Formula	Symmetry	Case	Method	Formation energy of a 5 nm particle, from slabs that a learned potential relaxed and DFT didn't [eV per atom]
hexagonal Tm₃NiAl₃Si₂	#189	face: (0 0 1)	r2SCAN, with faces that a learned potential relaxed and DFT didn't	-0.567
tetragonal ScWMo₂	#129	-	PBEsol, with faces that a learned potential relaxed and DFT didn't	0.306
monoclinic CsTi₃Sb₃	#12	-	r2SCAN+rVV10, with faces that a learned potential relaxed and DFT didn't	-0.463
monoclinic TaV₃Te₂	#12	-	PBEsol, with faces that a learned potential relaxed and DFT didn't	-0.050
orthorhombic Cs₂CuBi	#63	-	r2SCAN+rVV10, with faces that a learned potential relaxed and DFT didn't	-0.220
trigonal BaLa₈	#147	-	r2SCAN+rVV10, with faces that a learned potential relaxed and DFT didn't	0.220
tetragonal KMn₄O₈	#87	-	PBEsol, with faces that a learned potential relaxed and DFT didn't	-1.768
4H-gallium arsenide	#186	-	r2SCAN+rVV10, with faces that a learned potential relaxed and DFT didn't	-0.271
Ba3GaTe4Br	I4/mcm	-	PBEsol, with faces that a learned potential relaxed and DFT didn't	-1.332
orthorhombic NdCoSi₂	#63	-	r2SCAN, with faces that a learned potential relaxed and DFT didn't	-0.486
rhombohedral Ti₅C₃N	#160	-	r2SCAN, with faces that a learned potential relaxed and DFT didn't	-0.907
hexagonal CsNa₂CaPt₆B₂	#191	face: (0 0 1)	r2SCAN, with faces that a learned potential relaxed and DFT didn't	-0.386
Zr7N9	P-31m	face: (0 0 1)	r2SCAN, with faces that a learned potential relaxed and DFT didn't	-1.549
tetragonal Ta₅Bi₂Te₂	#123	-	r2SCAN+rVV10, with faces that a learned potential relaxed and DFT didn't	0.005
HgIn2SnP4	I-42m	-	r2SCAN+rVV10, with faces that a learned potential relaxed and DFT didn't	-0.007
tetragonal LiY₃Sc₄Si₃Te	#129	-	r2SCAN, with faces that a learned potential relaxed and DFT didn't	-0.623
Ga4SbAs3	P-43m	face: (1 0 0)	r2SCAN+rVV10, with faces that a learned potential relaxed and DFT didn't	-0.197
monoclinic Ba₅Ti₄O₁₁(O₂)₂	#12	-	r2SCAN+rVV10, with faces that a learned potential relaxed and DFT didn't	-3.031
tetragonal NaTa₂Sb	#129	-	r2SCAN+rVV10, with faces that a learned potential relaxed and DFT didn't	-0.048
orthorhombic Ba₃BeO₃(O₂)	#28	-	PBEsol, with faces that a learned potential relaxed and DFT didn't	-2.293
hexagonal Cu₂Ta₃HS₆	#193	face: (0 0 1)	r2SCAN+rVV10, with faces that a learned potential relaxed and DFT didn't	-0.786
Ti24Ge5N21	P-3m1	-	r2SCAN, with faces that a learned potential relaxed and DFT didn't	-1.537
orthorhombic RbBiO₃	#62	-	r2SCAN, with faces that a learned potential relaxed and DFT didn't	-1.110
monoclinic Cs₁₈Br₁₉	#10	face: (3 1 0)	r2SCAN+rVV10, with faces that a learned potential relaxed and DFT didn't	-1.934